Computed values

We ran r²SCAN on Sc2Zr2Se3S3 in Pm and found that its compression modulus is 48 GPa.

When a sheet of Hf2ZrSn2S10 in Cm (1 layer) is calculated with HSE06+D3(BJ), the CBM effective mass is 0.57 m0.

We ran r²SCAN on Ag$_{2}$SnTe$_{3}$ in Fdd2, #43 and found that its lattice parameter a is 9.169 Å, its b lattice parameter is 27.52 Å and its cell parameter along the c axis is 12.78 Å.

We ran r²SCAN on neutral interstitial calcium ($\mathrm{Ca_{i}}$) in CaPtPdAl$_{2}$ in P4/nmm, #129 (30-atom supercell, elemental reference states) and found that its E$_{f}$ is 2.8 eV.

When a neutral nitrogen monovacancy ($\mathrm{V_{N}}$) in AgNCO in R3m, #160 (periodic cell with 32 atoms) is calculated with r²SCAN, the net spin magnetisation per cell is 0.993 μB and the maximum local spin moment is 0.190 μB.

When a neutral Ga vacancy (site 5 of 7) in Ga7P2As5 in Cm (28-atom cell) is calculated with r²SCAN, the mean outward displacement of first-shell atoms from the defect site is -0.196 Å and the largest atomic shift in the host crystal is 0.214 Å.

When zirconium substituting for calcium ($\mathrm{Zr_{Ca}}$) in Sr$_{2}$Ca$_{6}$Ir in Fm$\bar{3}$m, #225 (1-in-24 replacement) is calculated with BLYP (remark: doubtful: it includes the strain energy of another functional's geometry), the ΔE$_{sub}$ is 1.0 eV.

We ran r²SCAN on rock-salt NpS and found that its magnetization M is 2.1 μ_B/atom.